Calculated properties

We ran ωB97M-V//ωB97X-D3(BJ) on gaseous SiMe(OH)3 (name: trihydroxy(methyl)silane) and found that its cation relaxation energy (E$_{relaxed}$ − E$_{neutral}$ geometry) is -1.18 eV.
We ran RPBE//rev-vdW-DF2 on the elementary step cyclo[C(C(CH$_3$)$_2$)CHCHC(CH$_2$)CHCH]* + O* -> cyclo[C(C(CH$_2$)(CH$_3$))CHCHC(CH$_2$)CHCH]* + OH* on the Ru(0001) surface (remark: the barrier may be too low, as DFT didn't follow the whole path) and found that its activation energy relative to the separately adsorbed reactants is 1.15 eV.
When the etch step (*Si)2(*SiH)Si(OH) + HF(g) + H2O(g) → (*Si)(*SiH)SiF(OH) + *SiH + H2O(g) (HF breaking the Si-Si back bond, with H2O as the proton's relay) on OH,H-co-terminated Si(100)-(2×1), one OH and one H per dimer, with same-side placement of every OH in the row (in-plane supercell area: 1.18 nm2) is calculated with rev-vdW-DF2//r²SCAN+rVV10 (remark: r2SCAN+rVV10 missed its lab check on barriers; a higher saddle may lie on the way), the reaction barrier with respect to the adsorbed reactant is 1.85 eV, the saddle-point energy relative to the separated reactants is 0.46 eV and the reverse activation barrier relative to the adsorbed products is 1.82 eV.
We ran HSE06-D3(BJ)//r²SCAN+rVV10 on the reaction O-AlMe2* + H2O2 → O-AlMe(OMe)* + H2O (oxidant's insertion; following O-H* + AlMe3 → O-AlMe2* + CH4; the grafted Al is bonded to one O and one OH of the surface) on α-Al$_2$O$_3$(0001), hydroxylated, 15.3 bridging OH groups/nm² (1.37 nm² simulation cell) (remark: not checked against measurements) and found that its activation energy with respect to the adsorbed reactant is 0.68 eV, its ΔE$_{TS}$ with reactants at infinite separation as reference is 0.00 eV, its E$_a$,rev (from adsorbed products) is 4.71 eV and its effective energy barrier including the desorption step (largest climb from any state to any later state) is 0.70 eV.
We ran optB88-vdW//r²SCAN+rVV10 on the reaction HfCp(NMe2)3 → C11H22HfN3* + H* (by C-H scission; HfCp(NMe2)3 = (cyclopentadienyl)tris(dimethylamido)hafnium) at a full inhibitor layer of butyl(dimethylamino)dimethylsilane (bound by SiMe2(nBu)(NMe2) → SiC8H20N* + ½ H2; 1.3 per nm²) on bare Cu(111) (1.48 nm² cell) (remark: not checked against measurements) and found that its ΔE‡ relative to the separated reactants is 0.20 eV, its energy barrier with respect to the adsorbed state is 1.35 eV and its transition-state destabilization by the inhibitor (positive if raised), inhibited minus uninhibited surface at their respective best sites is 0.73 eV.
When the gas-phase reaction Zr(NMe2)(OiPr)3 → Zr(NMe2)(OiPr)2 + OiPr is calculated with r²SCAN-D4//PBE0-D3(BJ) (remark: not checked against measurements), the BDE at 298 K is 454.7 kJ/mol.
We ran PBE0-D3(BJ)//ωB97X-D3(BJ) on the gas-phase oxidative addition MoCp2 + H2O → MoHCp2(OH) (remark: the same calculation in ωB97M-V missed its lab check on transition metals' reaction enthalpies) and found that its ΔH$_r$(T = 298 K) is -67.3 kJ/mol.
We ran B2GP-PLYP-D3(BJ)//ωB97X-D3(BJ) on the gas-phase ion-pair formation e⁻ + AlH(OSiMe3) → AlH⁺ + OSiMe3⁻ + e⁻ (remark: not checked against measurements) and found that its reaction threshold energy from thermochemistry at 0 K is 9.56 eV.
When the reaction O-H* + SiMe3Cl → O-SiMe3* + HCl (SiMe3Cl = chlorotrimethylsilane) on methylated amorphous SiO2 (a model of SiOCH), with 2.8 Si-CH3 and 1.4 OH per nm² (1.45 nm² cell) is calculated with optB88-vdW//r²SCAN+rVV10 (remark: not checked against measurements; one patch of a glass that a learned potential made; the slab may have a lower form), the reaction energy to the adsorbed products, relative to the separated reactants is -0.83 eV, the ΔE$_r$ for non-interacting reactants going to non-interacting products is -0.42 eV and the energy required to desorb the gaseous product is 0.41 eV.
When a pair made of a nitrogen atom occupying an oxygen lattice site and a silicon atom occupying an indium lattice site in bixbyite In$_2$O$_3$ (charge +3, spin 1/2, on the In site with 6 O at a mean 2.19 Å, about C1 symmetry, nucleus: In with 5 O at 2.09 to 2.31 Å, 3.56 Å from the atom with the most spin) is calculated with HSE06 (remark: the sign means little, as η is near 1), the e²Qq/h of ¹¹⁵In is 216 MHz and the quadrupolar asymmetry parameter η$_Q$ is 0.92.
When atomic F adsorbed on TiN(111), with a full layer of F in the places of the next N (areal density of adsorbates: 1.08 nm⁻²) is calculated with r²SCAN+rVV10 (remark: not checked against measurements; an idealized termination; a bond of the surface opens), the adsorption energy, negative when adsorption is favourable is -4.13 eV and the E$_{ads}$ (vs. ½ F$_2$) is -3.27 eV.
We ran LAK with a full core hole on r²SCAN geometries on an O atom (neighbours In at 2.09 Å (which has 5 O), In at 2.15 Å (6 O), In at 2.24 Å (6 O)) in a-In–Ga–Zn–O with cation ratio In:Ga:Zn = 2:1:2 (defect-free, melt-quenched sample 3, broadened by 1 eV, energy scale aligned to the experimental peak of ZnO) (remark: not checked against measurements; a learned potential made the glass) and found that its peak absorption cross section at the oxygen K edge (1st peak out of 2) is 0.72 Mb and its peak absorption cross section at the oxygen K edge (2nd peak out of 2) is 1.11 Mb.
When the reaction C2H2* → 2 CH* on Al-terminated γ-TiAl(110) is calculated with rev-vdW-DF2, the breaking C–C bond length in the transition state is 2.03 angstrom, the magnitude of the imaginary frequency at the transition state in the rigid-slab approximation is 387 1/cm, the net adsorbate charge at the transition state from Bader analysis is -2.90 e and the change in forward activation energy on including zero-point energy is -0.08 eV.
We ran ωB97X-D3(BJ) on gaseous AlCl3(thf)⁻ (doublet, in loosely held pieces, anion of: trichloro(tetrahydrofuran)aluminium) (remark: the ion is at best metastable) and found that its smallest Al–Cl separation is 2.191 angstrom and its Al–O separation is 5.510 angstrom.
When one Cl atom replacing one O atom in amorphous In-Zn oxide (In:Zn atomic ratio 1:1) (O site with original O–In bond lengths of 2.08, 2.09, 2.26 and 2.33 Å, E$_F$ at the CBM, referenced to ½Cl$_2$ and ½O$_2$) is calculated with HSE06 (relaxed in HSE06) (remark: a learned potential made the glass; not checked against measurements; one site in one model; includes a lasting rearrangement of the glass), the defect formation energy, q = +1 is 1.50 eV.
When the reaction Rh(acac)(CO)2* → Rh(acac)(CO)* + CO* on Rh(111) precovered with 23.5 B per nm² (1.57 nm² cell, acac: acetylacetonate) is calculated with harmonic transition-state theory on r²SCAN+rVV10//rev-vdW-DF2 (remark: the same calculation in rev-vdW-DF2 missed its lab check on clean surfaces' barriers; the surface itself rearranges; the layer has a lower arrangement that the search missed; the search may have missed a lower arrangement of the layer; only an estimate, as no saddle converged; the slab's lower magnetic state isn't used; may be too fast, as any rise to the separated fragments isn't counted), the base-10 logarithm of the forward reaction rate constant in s⁻¹ at 200 °C is 1.2, the base-10 logarithm of the forward reaction rate constant in s⁻¹ at 300 °C is 3.4 and the base-10 logarithm of the forward reaction rate constant in s⁻¹ at 400 °C is 4.9.